An O atom (bonded to 2 Si at 1.61 to 1.64 Å with an angle of 149°; 2.0 Å from the defect's centre; 0.3 Å into the amorphous SiO2 from the interface) at a regular Si-Si bond with added 2 H (charge 0; 1.3 Å into the Si from the interface) in a stack of nitrided SiO2 on Si(001) was studied in r2SCAN ΔSCF on HSE06 geometries (remark: atoms' shifts narrowly missed their lab check; one small model of the interface), where its core-level O 1s binding-energy shift (relative to the same atom without the defect) equals 0.18 eV.

A carbon–carbon defect pair (C_N–C_Si) in beta-silicon nitride (charge -1, Cs symmetry, local vibrational mode: the only one found about its light atoms, shared by the defect's C and C) was studied in RPBE at r2SCAN's lattice (remark: further local modes may be missing), where its harmonic wavenumber equals 1472 cm-1.

Within transition-state theory with Eckart tunneling on r2SCAN-D4//ωB97X-D3(BJ), the gas-phase oxidative addition Pt(acac)2 + NH3 → PtH(acac)2(NH2) (acac: acetylacetonate) (remark: the same calculation in ωB97M-V missed its lab check on rates; may be far slower at low pressure) is found to have a log10 of the rate constant in cm³ molecule⁻¹ s⁻¹ (100 °C, high-pressure limit) of -33.1, a log10 of the rate constant in cm³ molecule⁻¹ s⁻¹ (200 °C, high-pressure limit) of -28.9, a log10 of the rate constant in cm³ molecule⁻¹ s⁻¹ (300 °C, high-pressure limit) of -26.0 and a log10 of the rate constant in cm³ molecule⁻¹ s⁻¹ (400 °C, high-pressure limit) of -24.0.

A surface Si atom (bonded to H and 2 Si, and to C of the adsorbate; 1.4 Å below the adsorbate-free surface's top heavy atom) beside reacted C2H4 (inserted into a surface Si-Si bond) on Si(100)-2×1 surface saturated with H–Si–Si–OH dimers, all oriented the same way within a row (coverage 0.85 per nm²) was studied in r2SCAN on r2SCAN+rVV10 geometries (remark: other products may be lower), where its Bader charge of Si (ground state) equals 1.32 e and its Bader charge of Si (with the core hole, counting its charge) equals -0.02 e.

Within ωB97M-V//ωB97X-D3(BJ), gaseous ReO(NH2) (name: amidooxorhenium) is found to have an electronic energy of the quintet relative to the triplet of 0.53 eV.

A Zn atom (bonded to 4 O; 2.73 Å from the defect) at interstitial H (charge +1; as a hydroxyl; nearest metals In at 2.6 Å, Zn at 2.7 Å, Zn at 2.7 Å, Zn at 2.7 Å and Ga at 3.3 Å) in amorphous InGaZnO4 of low density (5.24 g/cm³) was studied in r2SCAN (remark: not checked against measurements; a learned potential made the glass; without the cell's charged background, about 0.2 eV higher per unit of positive charge; with the core hole its sign may differ), where its initial-state Zn 1s binding-energy shift (relative to its element's mean in the defect-free film) equals 0.15 eV and its initial-state Zn 1s binding-energy shift (relative to the same atom without the defect) equals 0.28 eV.

Within RPBE, an As dangling bond (backed by one Al, one Ga and one In) near the interface of Al₂O₃ on As-terminated In₀.₅Ga₀.₅As(001) (1.0 Å into the In0.5Ga0.5As from interface 2, the lower As-terminated (001) face of In0.5Ga0.5As against Al2O3, total charge 0, reaction: As-H + H2O → As-OH + H2) (remark: one path at one site in one model; an end point may not be fully relaxed; the end is hardly a minimum; the path dips below its start; not checked against measurements) is found to have a reaction energy (final less initial state) of 0.83 eV.

A Hf atom (bonded to 7 O at 2.07 to 2.36 Å; 6.6 Å into the amorphous HfO2 from the interface) in a stack of a-HfO₂ on monolayer WSe₂ was studied in HSE06 ΔSCF on HSE06+D3(BJ) geometries (remark: atoms' shifts narrowly missed their lab check; one small model of the interface; the frozen core made Hf's shifts 21% too large in test molecules), where its core-level Hf 4f binding-energy shift (relative to the mean line inside the amorphous HfO2) equals 0.23 eV.